Computed values

Q: What does DFT (PBEsol) give for ordered CoNiGe$_{0.5}$Si$_{0.5}$ (space group P4mm)?
A: The atomic volume is 11.3 Å³/atom.

Task: estimate the r2SCAN+rVV10 result for Al$_{3}$Te$_{2}$Se$_{2}$ (space group C2/m).
Answer: atomic volume 23.3 Å³/atom

Task: estimate the r2SCAN meta-GGA result for VTiAs2 (space group Pmc21).
Answer: atomic volume 16.4 Å³/atom

Task: estimate the r2SCAN meta-GGA result for ordered CuAlS$_{0.5}$Se$_{1.5}$ (space group P1).
Answer: atomic volume 20.7 Å³/atom

Task: estimate the CHGNet 0.3.0 (machine-learned potential) result for V$_{4}$ZnAlC$_{2}$ (space group P-6m2).
Answer: atomic volume 12.1 Å³/atom

Task: estimate the rVV10 result for n-butane (C$_{4}$H$_{10}$) (biaxially strained by -1.2% in the (001) plane) (remark: doubtful: two programs disagree under rVV10).
Answer: atomic volume 7.1 Å³/atom

Task: estimate the DFT (PBEsol) result for Zr2TiBi (space group Cmcm) (-0.75% uniaxial strain along [001]).
Answer: atomic volume 21.7 Å³/atom

Q: What does r2SCAN meta-GGA give for Sc$_{2}$GaSb (space group Cmcm)?
A: The atomic volume is 22.8 Å³/atom.

Task: estimate the HSE06 hybrid DFT result for Ti$_{2}$Mo$_{8}$AlNi (space group P-1) (P = 6 GPa).
Answer: atomic volume 14.7 Å³/atom

Q: What does HSE06 hybrid DFT give for ZnSnCl$_{6}$ (space group R-3) (biaxially strained by +3% in the (0001) plane)?
A: The atomic volume is 24.6 Å³/atom.

Q: What does SevenNet-0+D3(BJ) (machine-learned potential) give for C$_{6}$H$_{6}$N$_{2}$O$_{4}$Se (space group Cc)?
A: The atomic volume is 10.8 Å³/atom.

Task: estimate the r2SCAN meta-GGA result for KMoOsO$_{6}$ (space group P-31c).
Answer: atomic volume 15.4 Å³/atom

Q: What does PET-MAD-S 1.6 (machine-learned potential) give for YAl$_{3}$B$_{2}$N$_{6}$ (space group P3m1) (P = 10 GPa)?
A: The atomic volume is 9.6 Å³/atom.

Q: What does r2SCAN meta-GGA give for ZrSn$_{2}$ (space group I4$_{1}$/amd)?
A: The atomic volume is 23.4 Å³/atom.

Task: estimate the HSEsol result for CoAl$_{2}$ (space group Fm-3m).
Answer: atomic volume 14.3 Å³/atom

Task: estimate the r2SCAN meta-GGA result for ReCo3 (space group P63/mmc) (remark: doubtful).
Answer: atomic volume 11.2 Å³/atom

Task: estimate the PET-OMat-S (machine-learned potential) result for Ta$_{3}$Pd (space group Cmmm) (P = 8 GPa).
Answer: atomic volume 16.7 Å³/atom

Q: What does r2SCAN meta-GGA give for Ti$_{2}$ZnO (space group Cmcm)?
A: The atomic volume is 12.5 Å³/atom.

Task: estimate the r2SCAN meta-GGA result for Sc$_{4}$As$_{3}$ (space group R-3m) (P = 4 GPa).
Answer: atomic volume 20.3 Å³/atom

Task: estimate the PET-MAD-S 1.6 (machine-learned potential) result for ordered Cd$_{0.75}$Zn$_{0.25}$S (space group R-3m).
Answer: atomic volume 19.2 Å³/atom

Task: estimate the DFT (PBEsol) result for NbVRu$_{4}$Zn$_{2}$ (space group P4/mmm).
Answer: atomic volume 13.7 Å³/atom

Task: estimate the PET-OMAD-S (machine-learned potential) result for TaSn (space group P6$_{3}$/mmc).
Answer: atomic volume 26.6 Å³/atom

Q: What does PET-OMAD-S (machine-learned potential) give for TaW5Mo4 (space group P4/mmm)?
A: The atomic volume is 15.7 Å³/atom.

Q: What does DFT (PBEsol) give for Y2Ag2In3 (space group C2/m)?
A: The atomic volume is 22.7 Å³/atom.